C2 Si1 Ti1(112̄0) slab [P3m1], 4.9 Å thick layer by PBEsol => electron affinity 3.87 eV
Cd1 Se1, (101̄0) slab, thickness: approx. 15 Å by PBEsol => electron affinity 4.67 eV
4H-ZnS(112̄0) slab, 9.6 Å thick layer by PBE => electron affinity 3.68 eV; vs experiment: ZnS (zincblende, F-43m): electron affinity 3.9 eV
ordered In₀.₂₅Al₀.₂₅Ga₀.₅P(010) slab [Cm], 9.9 Å thick layer by PBE => electron affinity 3.92 eV
Ba2 O4 Sn1(001) slab [I4/mmm], 6.7 Å thick layer by PBE => electron affinity 1.42 eV
1T-SnSe2 [P-3m1], sheet, 4 layers by r²SCAN+rVV10 => electron affinity 5.37 eV; vs experiment: SnSe2 (P-3m1): electron affinity 5.18 eV (n-type)
Al1 As2 B1(112̄0) slab [R3m], 5.5 Å thick layer by LAK => electron affinity 3.66 eV
ordered Mg₀.₂₅Zn₀.₇₅O(112̄0) slab [P3m1], 6.5 Å thick layer by PBE+D3(BJ) => electron affinity 3.82 eV
rutile SnO₂(110) slab, 13.5 Å thick layer by LDA => electron affinity 6.95 eV; vs experiment: SnO2 (P42/mnm): electron affinity 4.9 eV
Al1 As1 In2 Sb2(112̄0) slab [P3m1], 11.1 Å thick layer by PBE+D3(BJ) => electron affinity 4.03 eV
Cl1 Cs1(110) slab [Pm3̄m], 16.8 Å thick layer by LDA => electron affinity 1.09 eV
orthorhombic KO₄Cl(001) slab, 7.3 Å thick layer by PBE+D3(BJ) => electron affinity 1.88 eV
zinc-blende SnC [F-43m], (110) surface, 7.1 Å film, hydrogen-capped by HSE06@PBE => electron affinity 2.11 eV
wurtzite ZnO [P63mc], (10-10) surface, 5.7 Å film by PBE => electron affinity 4.53 eV; vs experiment: electron affinity 4.6 eV (single crystal, (10-10) face, sputtered and annealed, extrapolated to time zero after annealing, ARUPS)
S1 Se1 Sn1(110) slab [Imma], 13.5 Å thick layer by PBE => electron affinity 5.35 eV
Pb6 S5 Se1(100) slab [C2/m], 12.8 Å thick layer by LAK => electron affinity 3.11 eV